r2SCAN meta-GGA predicts that Cu1 Ga1 Pt2 Sr1 (space group I-4m2) has a bulk modulus of 107 GPa.